1. clean W(110), reaction WOCl4 → WOCl3* + Cl* at a full inhibitor layer of aniline (bound by aniline → C6H6N* + ½ H2; 2.7 per nm²), 1.48 nm² cell: r²SCAN+rVV10 (remark: not checked against measurements; from a constrained structure, not a true saddle) E$_{TS}$ relative to the separated reactants -1.59 eV
2. 0.25 ML O(hcp)/Ru(0001) in the (2×2) phase, reaction [C6H5N]* + Hf(NMe2)4 → NMe2* + [C6H5N]Hf(NMe2)3 (Hf(NMe2)4 = tetrakis(dimethylamido)hafnium) at a full inhibitor layer of aniline (bound by aniline → C6H6N* + ½ H2; 4.0 per nm²), less one molecule per cell,, 1.76 nm² cell: optB88-vdW//r²SCAN+rVV10 (remark: not checked against measurements; the top may be a constrained point on the way into the layer) E$_{TS}$ relative to the separated reactants 1.29 eV, activation barrier relative to the adsorbed state 2.61 eV
3. monoclinic HfO$_{2}$(-111) hydroxylated to 2.3 OH/nm² at terminal sites and 2.3 OH/nm² at bridging sites, reaction MoO2Cl2 → MoO2Cl* + Cl* at a full inhibitor layer of (dimethylamino)trimethylsilane (bound by SiMe3(NMe2) + H* → SiC3H9* + C2H7N; 3.1 per nm²), 1.31 nm² cell: HSE06-D3(BJ)//r²SCAN+rVV10 (remark: not checked against measurements; the top may be a constrained point on the way into the layer; the top of the way in, as none of the reaction's own was located) E$_{TS}$ relative to the separated reactants 0.20 eV
4. clean Pt(111), reaction Ru(acac)2(CO)2 → Ru(acac)(CO)2* + acac* (Ru(acac)2(CO)2 = bis(acetylacetonato)dicarbonylruthenium), 1.67 nm² cell: optB88-vdW//r²SCAN+rVV10 (remark: r2SCAN+rVV10 missed its lab check on barriers; a higher saddle may lie on the way; its electronic state is in doubt; the saddle may be that of another motion) E$_{TS}$ relative to the separated reactants -1.31 eV
5. clean TiN(100), reaction [C6H6N]* + CCTBA → [C6H6N]Co2(CO)5(C6H10)* + CO (CCTBA = dicobalt hexacarbonyl tert-butylacetylene) at a full inhibitor layer of aniline (bound by aniline → C6H6N* + ½ H2; 4.5 per nm²), 1.78 nm² cell: optB88-vdW//r²SCAN+rVV10 (remark: not checked against measurements; from a constrained structure, not a true saddle) E$_{TS}$ relative to the separated reactants 4.92 eV, activation barrier relative to the adsorbed state 5.73 eV
6. adsorbate-free (010) face of NiSi (Miller indices referred to the Pnma cell with b shortest), reaction Hf(NMe2)4 → C8H23HfN4* + H* (by C-H scission; Hf(NMe2)4 = tetrakis(dimethylamido)hafnium) at a full inhibitor layer of butanethiol (bound by BuSH → C4H9S* + H*; 4.4 per nm²), less one molecule per cell,, 1.13 nm² cell: r²SCAN+rVV10 (remark: not checked against measurements; the inhibitors move aside, over an unknown barrier; the reference layer relaxed to a lower form; the slab has a lower form) E$_{TS}$ relative to the separated reactants 1.24 eV, transition-state energy difference between the inhibited and uninhibited surfaces (inhibited − uninhibited, each at its best site) 3.67 eV
7. methylated amorphous SiO2 (a model of SiOCH), with 2.8 Si-CH3 and 1.4 OH per nm², reaction O-[C3H9Si]* + Cu(hfac)2 → O-Cu(hfac)* + [C3H9Si]hfac (Cu(hfac)2 = bis(hexafluoroacetylacetonato)copper) at a full inhibitor layer of (dimethylamino)trimethylsilane (bound by SiMe3(NMe2) + H* → SiC3H9* + C2H7N; 0.7 per nm²), 1.45 nm² cell: optB88-vdW//r²SCAN+rVV10 (remark: not checked against measurements; an unconfirmed saddle; one patch of a glass that a learned potential made; the slab may have a lower form) E$_{TS}$ relative to the separated reactants 0.72 eV
8. clean Cu(111), reaction Hf(NMe2)4 → Hf(NMe2)3* + NMe2* (Hf(NMe2)4 = tetrakis(dimethylamido)hafnium) at a full inhibitor layer of butyltrihydroxysilane (bound by Si(nBu)(OH)3 → SiC4H11O3* + ½ H2; 5.4 per nm²), less one molecule per cell,, 1.48 nm² cell: optB88-vdW//r²SCAN+rVV10 (remark: not checked against measurements; a surface atom is drawn up, over an unknown barrier; from a constrained structure, not a true saddle; the inhibitors move aside, over an unknown barrier; the reference layer relaxed to a lower form) E$_{TS}$ relative to the separated reactants 2.81 eV, activation barrier relative to the adsorbed state 3.62 eV
9. distorted bare cubic TaN(100) surface, reaction [C2H5O]* + HfCl4 → Cl* + [C2H5O]HfCl3 at a full inhibitor layer of ethanol (bound by EtOH → C2H5O* + ½ H2; 7.8 per nm²), less one molecule per cell,, 1.54 nm² cell: optB88-vdW//r²SCAN+rVV10 (remark: not checked against measurements; a higher saddle may lie on the way; an unconfirmed saddle; its electronic state is in doubt; the ideal slab's distortion is peculiar to this cell) E$_{TS}$ relative to the separated reactants 2.04 eV, activation barrier relative to the adsorbed state 2.54 eV
10. Si(100)-(2×1) with one Si–NH$_{2}$ and one Si–H per dimer and all Si–NH$_{2}$ sites along the same edge of the row, reaction N-H* + MoO2Cl2 → N-MoOCl2(OH)* at a full inhibitor layer of butanethiol (bound by BuSH + NH2* → C4H9S* + NH3; 3.4 per nm²), less one molecule per cell,, 1.18 nm² cell: rev-vdW-DF2//r²SCAN+rVV10 (remark: not checked against measurements) E$_{TS}$ relative to the separated reactants 0.61 eV, activation barrier relative to the adsorbed state 1.66 eV, transition-state energy difference between the inhibited and uninhibited surfaces (inhibited − uninhibited, each at its best site) 1.20 eV, reaction energy with the products still adsorbed, referenced to the separated reactants -0.47 eV
11. clean Mo(110), reaction [C4H9S]* + InCp → C5H5* + [C4H9S]In (InCp = (cyclopentadienyl)indium) at a full inhibitor layer of butanethiol (bound by BuSH → C4H9S* + ½ H2; 5.9 per nm²), 1.54 nm² cell: rev-vdW-DF2//r²SCAN+rVV10 (remark: not checked against measurements; a higher saddle may lie on the way; an unconfirmed saddle) E$_{TS}$ relative to the separated reactants 2.13 eV, activation barrier relative to the adsorbed state 2.38 eV
12. disordered RuO2 layer on Ru(0001), with 3.8 OH per nm² (a model of ruthenium's native oxide), reaction O-H* + Zr(NMe2)4 → O-Zr(NMe2)3* + HNMe2 (Zr(NMe2)4 = tetrakis(dimethylamido)zirconium), 1.57 nm² cell: optB88-vdW//r²SCAN+rVV10 (remark: r2SCAN+rVV10 missed its lab check on barriers; its electronic state is in doubt; one patch of a glass that a learned potential made) E$_{TS}$ relative to the separated reactants -3.30 eV
13. Cu2O(100) with 5.6 bridging OH per nm² (a model of copper's native oxide), reaction O-[C4H12NSi]* + HfCl4 → O-HfCl3* + [C4H12NSi]Cl at a full inhibitor layer of bis(dimethylamino)dimethylsilane (bound by SiMe2(NMe2)2 + H* → SiC4H12N* + C2H7N; 1.4 per nm²), less one molecule per cell,, 1.43 nm² cell: r²SCAN+rVV10 (remark: not checked against measurements) E$_{TS}$ relative to the separated reactants 0.05 eV, activation barrier relative to the adsorbed state 1.96 eV, reaction energy with the products still adsorbed, referenced to the separated reactants -0.99 eV, reaction energy from the separated reactants to the separated products -0.35 eV
14. hydroxylated (0001) surface of wurtzite ZnO with 5.6 bridging OH groups per nm², reaction O-H* + MoCl5 → O-MoCl4* + HCl, 1.08 nm² cell: optB88-vdW//r²SCAN+rVV10 (remark: r2SCAN+rVV10 missed its lab check on barriers; a higher saddle may lie on the way; the polar slab has an unscreened field; the saddle may be that of another motion) E$_{TS}$ relative to the separated reactants -2.97 eV
15. a-Si$_{3}$N$_{4}$ with 4.3 NH$_{2}$/nm² and 4.3 NH/nm², reaction N-H* + HfCp(NMe2)3 → N-Hf(NMe2)3* + CpH (HfCp(NMe2)3 = (cyclopentadienyl)tris(dimethylamido)hafnium), 1.16 nm² cell: optB88-vdW//r²SCAN+rVV10 (remark: r2SCAN+rVV10 missed its lab check on barriers; crowded by its periodic images; its edge-sharing tetrahedra may be unusually reactive; one patch of a glass that a learned potential made; the slab has a lower form) E$_{TS}$ relative to the separated reactants -0.03 eV
16. product state of O-H* + Ru(EtCp)(dmpd) → O-Ru(EtCp)* + Hdmpd on a-Ta$_{2}$O$_{5}$ at 4.7 OH nm⁻², reaction Ru(EtCp)* + H2 → RuH(EtCp)* + H* (with that H on an atom that held the fragment), 1.27 nm² cell: optB88-vdW//r²SCAN+rVV10 (remark: not checked against measurements; one patch of a glass that a learned potential made; the precursor's own reaction is doubtful; the slab has a lower form) E$_{TS}$ relative to the separated reactants 0.87 eV, reaction energy with the products still adsorbed, referenced to the separated reactants 0.22 eV
17. a-Al$_{2}$O$_{3}$ slab with 7.2 surface OH per nm², reaction MoCl5 → MoCl4* + Cl* at a full inhibitor layer of pinacolborane (bound by HBpin + H* → BC6H12O2* + H2; 2.7 per nm²), less one molecule per cell,, 1.11 nm² cell: r²SCAN+rVV10 (remark: not checked against measurements; from a constrained structure, not a true saddle; one patch of a glass that a learned potential made; the slab has a lower form) E$_{TS}$ relative to the separated reactants -0.69 eV, activation barrier relative to the adsorbed state 0.71 eV, transition-state energy difference between the inhibited and uninhibited surfaces (inhibited − uninhibited, each at its best site) 1.07 eV
18. amorphous MoO$_{3}$ surface bearing 4.1 OH groups per square nanometer, a model of the native oxide on Mo metal, reaction O-H* + Ru(tmm)(CO)3 → O-Ru(CO)3(tmm·H)* (Ru(tmm)(CO)3 = tricarbonyl(trimethylenemethane)ruthenium) at a full inhibitor layer of bis(dimethylamino)dimethylsilane (bound by SiMe2(NMe2)2 + H* → SiC4H12N* + C2H7N; 2.0 per nm²), less one molecule per cell,, 1.46 nm² cell: r²SCAN+rVV10 (remark: not checked against measurements; an unconfirmed saddle; one patch of a glass that a learned potential made) E$_{TS}$ relative to the separated reactants 0.49 eV, activation barrier relative to the adsorbed state 1.36 eV, transition-state energy difference between the inhibited and uninhibited surfaces (inhibited − uninhibited, each at its best site) 0.44 eV
19. hydroxylated rutile SnO2(110), with 4.7 terminal OH and 4.7 bridging OH per nm², reaction O-H* + Ru(EtCp)2 → O-Ru(EtCp)* + EtCpH (Ru(EtCp)2 = bis(ethylcyclopentadienyl)ruthenium) at a full inhibitor layer of (dimethylamino)trimethylsilane (bound by SiMe3(NMe2) + H* → SiC3H9* + C2H7N; 2.3 per nm²), 1.29 nm² cell: rev-vdW-DF2//r²SCAN+rVV10 (remark: not checked against measurements; from a constrained structure, not a true saddle; its electronic state is in doubt; sensitive to the slab's thickness) E$_{TS}$ relative to the separated reactants 5.36 eV, activation barrier relative to the adsorbed state 5.83 eV, transition-state energy difference between the inhibited and uninhibited surfaces (inhibited − uninhibited, each at its best site) 4.11 eV
20. clean Rh(111), reaction MoCl5 → MoCl4* + Cl* at a full inhibitor layer of (dimethylamino)trimethylsilane (bound by SiMe3(NMe2) → SiC5H14N* + ½ H2; 2.0 per nm²), less one molecule per cell,, 0.99 nm² cell: rev-vdW-DF2//r²SCAN+rVV10 (remark: not checked against measurements; its electronic state is in doubt; r2SCAN+rVV10's magnetism here may be an artefact) E$_{TS}$ relative to the separated reactants -3.81 eV, activation barrier relative to the adsorbed state 0.02 eV, transition-state energy difference between the inhibited and uninhibited surfaces (inhibited − uninhibited, each at its best site) 0.36 eV, reaction energy with the products still adsorbed, referenced to the separated reactants -4.75 eV